Calculated properties

Task: estimate the PBE result for Cd3STe2 in Cm ((001) biaxial strain, ε = -2.4%).
Answer: energy relative to the unstrained cell 8.214 meV/atom and mean in-plane stress, positive in tension -1.625 GPa

Task: estimate the PBE result for SnSi2O6 in C2.
Answer: volume 15 Å³ per atom

Task: estimate the AM05 result for GaYN2 in P4/mmm (with the lattice vectors of YInN2).
Answer: mean Fermi velocity 3.346 10⁵ m/s

Q: What does PBEsol give for CSi2 in P-3m1 (under uniaxial strain of -0.75% in the [11-20] direction)?
A: The mean transverse strain is 0.155 %.